Computed values

Within LAK on r2SCAN geometries, an O atom (bonded to 2 In and 2 Zn; 2.95 Å from the defect) at an O vacancy holding two H (charge +2; as one H on metal and a hydroxyl; the missing O was bonded to 4 In; nearest metals In at 1.9 Å, In at 2.4 Å, In at 2.5 Å, In at 2.9 Å and Zn at 3.5 Å) in non-crystalline In-Zn oxide of metal composition In:Zn = 2:1 (remark: such values missed their lab check; a learned potential made the glass; the sign means little, as η is near 1) is found to have a quadrupole coupling C_Q of ¹⁷O of 1.43 MHz.
Within HSE06 on r2SCAN geometries, an O atom (bonded to 1 Ga and 2 Zn at 1.83 to 1.94 Å) in amorphous Ga-Zn oxide (Ga:Zn = 2:1) (defect-free, quenched sample 8) (remark: such values missed their lab check; a learned potential made the glass) is found to have a quadrupole coupling C_Q of ¹⁷O of 4.20 MHz.
An O atom (bonded to 2 Ga and 2 Zn; 2.48 Å from the defect) at an O vacancy (charge 0; the missing O was bonded to 2 Ga and 1 Zn; nearest metals Ga at 1.2 Å, Ga at 1.7 Å, Zn at 2.7 Å, Ga at 3.1 Å and Zn at 3.3 Å) in non-crystalline Ga-Zn oxide of metal composition Ga:Zn = 1:1 was studied in LAK on r2SCAN geometries (remark: such values missed their lab check; a learned potential made the glass), where its quadrupole coupling C_Q of ¹⁷O equals -2.90 MHz.
Within LAK on r2SCAN geometries, an O atom (bonded to 3 In; 3.96 Å from the defect) at interstitial H (charge -1; as H on metal; nearest metals In at 1.9 Å, In at 2.7 Å, In at 2.9 Å, In at 3.1 Å and In at 3.2 Å) in amorphous In2O3 (remark: such values missed their lab check; a learned potential made the glass; usually not the lowest form at this charge) is found to have a quadrupole coupling C_Q of ¹⁷O of 4.43 MHz.
Within HSE06 on r2SCAN geometries, an O atom (bonded to 3 In; 3.06 Å from the defect) at interstitial H (charge -1; as a hydroxyl; nearest metals Ga at 2.3 Å, In at 2.6 Å, In at 2.8 Å, Ga at 3.0 Å and In at 3.3 Å) in non-crystalline In-Ga oxide of metal composition In:Ga = 3:1 (remark: such values missed their lab check; a learned potential made the glass; the structure isn't a minimum in HSE06; it may ionize in a larger cell; metals trap two of the electrons, and in HSE06 such forms are almost never as stable as charge +1; includes a lasting rearrangement of the glass) is found to have a quadrupole coupling C_Q of ¹⁷O of 3.74 MHz.
Within DFT-r2SCAN, an O atom (bonded to 4 In; 3.86 Å from the defect) at interstitial H (charge -1; as a hydroxyl; nearest metals Ga at 2.3 Å, In at 2.4 Å, In at 2.5 Å, In at 2.7 Å and In at 2.8 Å) in non-crystalline In-Ga oxide of metal composition In:Ga = 2:1 (remark: such values missed their lab check; a learned potential made the glass; it may ionize in a larger cell; metals trap two of the electrons, and in HSE06 such forms are almost never as stable as charge +1) is found to have a quadrupole coupling C_Q of ¹⁷O of 3.35 MHz and a field-gradient asymmetry η of 0.44.
Within LAK on r2SCAN geometries, an O atom (bonded to 4 In; 2.94 Å from the defect) at an O vacancy (charge 0; the missing O was bonded to 3 In and 1 Ga; nearest metals In at 1.5 Å, Ga at 1.8 Å, In at 2.3 Å, In at 2.4 Å and Zn at 3.0 Å) in amorphous In-Ga-Zn oxide (In:Ga:Zn = 3:1:2) (remark: such values missed their lab check; a learned potential made the glass; it may ionize in a larger cell) is found to have a quadrupole coupling C_Q of ¹⁷O of -2.31 MHz.
An O atom (bonded to 3 Ga; 3.21 Å from the defect) at interstitial H (charge -1; as a hydroxyl; nearest metals Ga at 2.4 Å, Ga at 2.5 Å, Zn at 2.8 Å, Ga at 2.9 Å and Ga at 3.0 Å) in non-crystalline Ga-Zn oxide of metal composition Ga:Zn = 5:1 was studied in LAK on r2SCAN geometries (remark: such values missed their lab check; a learned potential made the glass; metals trap two of the electrons; includes a lasting rearrangement of the glass), where its quadrupole coupling C_Q of ¹⁷O equals 5.66 MHz.
Within LAK on r2SCAN geometries, an O atom (bonded to 2 Ga and 1 Zn; 2.85 Å from the defect) at an O vacancy (charge +2; the missing O was bonded to 1 In and 3 Ga; nearest metals In at 2.0 Å, Ga at 2.3 Å, Ga at 2.3 Å, Ga at 2.6 Å and Ga at 3.4 Å) in a-InGaZnO (In:Ga:Zn = 1:2:1) (remark: such values missed their lab check; a learned potential made the glass; includes a lasting rearrangement of the glass) is found to have a quadrupole coupling C_Q of ¹⁷O of 5.16 MHz.
An O atom (bonded to 1 In and 2 Ga; 3.00 Å from the defect) at interstitial H (charge -1; as a hydroxyl; nearest metals Ga at 2.4 Å, Ga at 2.5 Å, Ga at 2.6 Å, Ga at 3.0 Å and In at 3.1 Å) in a-InGaZnO (In:Ga:Zn = 1:4:1) was studied in DFT-r2SCAN (remark: such values missed their lab check; a learned potential made the glass; metals trap two of the electrons, and in HSE06 such forms are almost never as stable as charge +1), where its quadrupole coupling C_Q of ¹⁷O equals 5.29 MHz and its field-gradient asymmetry η equals 0.47.
Within DFT-r2SCAN, an O atom (bonded to 4 Zn; 3.11 Å from the defect) at interstitial H (charge +1; as a hydroxyl; nearest metals Zn at 2.2 Å, Zn at 2.5 Å, In at 2.7 Å, In at 2.8 Å and Zn at 2.8 Å) in non-crystalline In-Zn oxide of metal composition In:Zn = 1:3 (remark: such values missed their lab check; a learned potential made the glass) is found to have a quadrupole coupling C_Q of ¹⁷O of 2.00 MHz and a field-gradient asymmetry η of 0.45.
Within DFT-r2SCAN, an O atom (bonded to 4 Zn; to 3 Zn without the defect; 3.28 Å from the defect) at interstitial H (charge +1; as a hydroxyl; nearest metals Ga at 2.5 Å, Zn at 2.5 Å, Zn at 2.8 Å, Ga at 3.0 Å and Zn at 3.3 Å) in non-crystalline Ga-Zn oxide of metal composition Ga:Zn = 1:2 (remark: such values missed their lab check; a learned potential made the glass; includes a lasting rearrangement of the glass) is found to have a quadrupole coupling C_Q of ¹⁷O of 2.34 MHz and a field-gradient asymmetry η of 0.37.